First-principles data

rev-vdW-DF2 predicts that CHC* dissociation to CH* + C* on C49-TiSi2(021) (Si termination, a < c < b setting) (remark: this method missed its lab check) has a forward activation barrier from the adsorbed reactant of 0.79 eV. rev-vdW-DF2 predicts that the reaction SiH2OH* → SiHOH* + H* on Ru(0001) (remark: this method missed its lab check; a bond is so stretched that an adsorbate may be little more than its pieces) has a forward activation barrier from the adsorbed reactant of 0.00 eV. r²SCAN+rVV10//rev-vdW-DF2 predicts that the reaction SiHN(C(CH3)(NCH3))(CH3)* → Me-amd* + SiH* on Cu(111) (Me-amd: N,N'-dimethylacetamidinate) (remark: the same calculation in rev-vdW-DF2 missed its lab check) has a forward activation barrier from the adsorbed reactant of 0.40 eV. optB88-vdW//rev-vdW-DF2 predicts that the elementary step AlH2* + * → AlH* + H* on Rh(111) (remark: the same calculation in rev-vdW-DF2 missed its lab check; a bond is so stretched that an adsorbate may be little more than its pieces) has a forward activation barrier from the adsorbed reactant of 0.04 eV.